Calculated properties

DFT (PBE) run on IrZr (Cmcm) finished: K_0 = 188 GPa
DFT (PBE) run on Sc3Ni2Si3 (Cmcm) finished: K_0 = 123 GPa
r2SCAN meta-GGA run on CaScIr4B4 (F222) finished: K_0 = 197 GPa
r2SCAN meta-GGA run on Y2NiAu (Amm2), no spin finished: K_0 = 87 GPa
r2SCAN+rVV10 run on Al3AsO6 (P21/m) finished: K_0 = 136 GPa
r2SCAN meta-GGA run on Pt3B2 (R32) finished: K_0 = 218 GPa
r2SCAN meta-GGA run on high-pressure clinoenstatite (MgSiO3) finished: K_0 = 121 GPa; vs measured: bulk modulus 104 GPa (clinoenstatite HP-C2/c, high-pressure phase)
r2SCAN+rVV10 run on black orthorhombic PbCsI3 finished: K_0 = 15 GPa; vs measured: bulk modulus 27.7 GPa (orthorhombic Pnma, 298 K, synchrotron XRD)